Simulation summary

| Compound | Symmetry | System | Method | Remark | Result | lab value |
|---|---|---|---|---|---|---|
| NbV4CrAu2 | #115 | - | r2SCAN | the magnetic order is undecided | magnetic moment 0.26 μB per atom | - |
| CuSn3As5 | #11 | - | r²SCAN+rVV10 | - | theoretical electronic band gap 0.00 eV | - |
| AgSn2As3 | #9 | - | r²SCAN+rVV10 | - | theoretical electronic band gap 0.00 eV | - |
| Bi2MoO5 | Pc | - | PET-MAD, harmonic, on a structure that the potential relaxed and DFT didn't | - | wavenumber of the lowest-lying q = 0 optical phonon computed with an ML potential (negative for an unstable mode) -15 cm^-1; MLIP highest zone-center phonon frequency without the non-analytical correction 940 cm^-1; phonon ω_min over cell-doubling q (ML potential, < 0 if imaginary) -19 cm^-1; most negative phonon frequency (MLIP, 0 if no imaginary modes) -19 cm^-1; highest phonon frequency from a machine-learned interatomic potential 947 cm^-1 | - |
| RuIrO3 | #10 | - | r2SCAN | - | volume per atom 10.9 Å3/atom | - |
| 2H-WTe2 | P63/mmc | - | HSE06 | - | theoretical direct gap Eg^dir 1.36 eV; theoretical band-gap energy (incl. SOC) 0.97 eV | WTe2 (1T', 6-layer polytype): band gap 0.06 eV (quantum spin Hall monolayer on bilayer graphene/6H-SiC, ARPES) |
| TbCr3Te3 | #164 | - | r2SCAN | 4f moments left out; the magnetic order is undecided | maximum magnetic moment on an individual atom 3.80 μB; magnetisation μ0M 0.29 T; spin polarization ratio at the Fermi energy (absolute value) 3 %; FM stabilisation energy against the most favourable competing order -300 meV per magnetic atom | - |
| Mg2HfSnO6 | #146 | - | r²SCAN+U+rVV10 | - | magnetic moment 0.00 μB per atom | - |
| K3Hg(NO2)4(NO3) | #62 | - | r²SCAN+rVV10 | - | K0 24 GPa | - |
| AlSnF7 | #152 | - | HSE06 | - | theoretical direct gap Eg^dir 7.18 eV | - |
| Cu3SF | #1 | - | r²SCAN+rVV10 | - | formation energy per atom -0.63 eV atom⁻¹ | - |
| Li3NbO4 | #12 | - | HSE06 | - | theoretical direct gap Eg^dir 5.98 eV | - |
| K3BaNb4O12 | Im-3m | double counting: following, bands: r2scan, kelvin: 600 | r²SCAN+DMFT at 600 K | - | magnetic-ion contribution to the states at the poorer edge of the DMFT gap (0 if there is no gap or a wide band sets it) 0.00 % | - |
| AlH3 | #167 | - | r2SCAN | - | magnetic moment 0.00 μB per atom | - |
| Sc6Ge | C2/m | - | PET-OMat, harmonic, on a structure that the potential relaxed and DFT didn't | - | wavenumber of the lowest-lying q = 0 optical phonon computed with an ML potential (negative for an unstable mode) 59 cm^-1; MLIP highest zone-center phonon frequency without the non-analytical correction 238 cm^-1; phonon ω_min over cell-doubling q (ML potential, < 0 if imaginary) 32 cm^-1; most negative phonon frequency (MLIP, 0 if no imaginary modes) 0 cm^-1; highest phonon frequency from a machine-learned interatomic potential 238 cm^-1; average phonon frequency from a machine-learning interatomic potential 157 cm^-1 | - |
| Nb3Cr2In | #2 | - | r2SCAN | - | maximum magnetic moment on an individual atom 2.50 μB; magnetisation μ0M 0.00 T; spin polarization ratio at the Fermi energy (absolute value) 1 % | - |
| Fe2ScVO6 | #146 | - | r²SCAN+U | - | density 4.79 g cm⁻³ | - |
| CoMnS2 | P3m1 | - | r2SCAN | - | volume per atom 19.6 Å3/atom | - |
| TiGe3N5 | #160 | - | r2SCAN | - | density 5.65 g cm⁻³; decomposition energy (negative if stable) 206 meV/atom; E_coh 4.83 eV atom⁻¹; Fermi-level density of states 0.13 per eV per atom | - |
| MnAl4O8 | P21/c | - | HSE06 | - | theoretical electronic band gap 3.04 eV | - |
| MnCoGa | P-3m1 | (11-20) surface | r2SCAN | - | electron work function 4.64 eV | - |
| SnGeN2 | #122 | - | r²SCAN+rVV10 | - | density 6.39 g cm⁻³; decomposition energy (negative if stable) 404 meV/atom; E_coh 4.02 eV atom⁻¹ | - |
| LaYIrO5 | C2/m | - | r²SCAN+rVV10 | - | volume per atom 14.2 Å3/atom | - |
| InSe | #12 | - | r²SCAN+rVV10 | - | shear modulus G 10 GPa; Young's modulus 24 GPa | - |
| ZnAlPO | #1 | - | r²SCAN+rVV10 | - | density 3.56 g cm⁻³; decomposition energy (negative if stable) 114 meV/atom; E_coh 4.47 eV atom⁻¹ | - |
| Fe9ZnAl17 | I4mm | - | r2SCAN | - | maximum magnetic moment on an individual atom 1.08 μB; magnetisation μ0M 0.00 T; spin polarization ratio at the Fermi energy (absolute value) 0.00 %; FM stabilisation energy against the most favourable competing order -22 meV per magnetic atom | - |
| CaZnHf2N4 | R3m | - | r2SCAN | - | volume per atom 12.6 Å3/atom | - |
| La2VO5 | #14 | - | r²SCAN+U | - | density 6.66 g cm⁻³; decomposition energy (negative if stable) 24 meV/atom | - |
| ErNi4B | P6/mmm | (10-10) surface, no spin | r2SCAN | - | γ_surf 2.23 J m⁻² | - |
| FePdP | #62 | (210) face | r2SCAN | - | electron work function 4.74 eV | - |
| NbFeB2 | Pnma | - | r2SCAN | - | magnetic moment 0.00 μB per atom | - |
| InMoO | P-421m | - | r2SCAN | - | density 7.17 g cm⁻³; decomposition energy (negative if stable) 173 meV/atom; E_coh 4.53 eV atom⁻¹; Fermi-level density of states 0.33 per eV per atom | - |